Simulation summary

AlN, Feᵢ, neutral, 2 unpaired electrons, averaged over directions
functional: r2SCAN + T-matrix and Boltzmann transport
remark: this method missed its lab check; leaves out scattering by the defect's spin or reorientation
κL at 300 K with 1 × 10¹⁷ defects/cm³: 343 W/m·K
lattice component of the thermal conductivity at 300 K with 1 × 10¹⁸ defects per cm³: 334 W/m·K
kL (300 K, defect conc. 1e19 cm⁻³): 276 W/m·K
lattice heat conductivity for 1 × 10²⁰ defects per cubic centimetre at 300 K: 141 W/m·K
lattice thermal conductivity at 300 K for a defect concentration of 1 × 10²¹ cm⁻³: 47.2 W/m·K